Computed values

Compound	Space group	System	Functional	Result
Te2Se	P63mc	-	rev-vdW-DF2	crystallographic density D_x 6.17 g/cc; E_hull (compound itself excluded from the hull) 45 meV per atom
Ba4CoTa2NbO12	R-3m	-	DFT (r2SCAN)	crystallographic density D_x 7.55 g/cc; E_hull (compound itself excluded from the hull) 46 meV per atom; atomisation energy per atom 6.53 eV/atom
NaPtRhO4	P2/m	no spin	DFT (r2SCAN)	crystallographic density D_x 7.27 g/cc; atomisation energy per atom 4.40 eV/atom
Ti18Al5Ge7N9	Cm	-	DFT (r2SCAN)	crystallographic density D_x 5.23 g/cc; atomisation energy per atom 5.60 eV/atom; electronic DOS g(E_F) 0.319 per eV per atom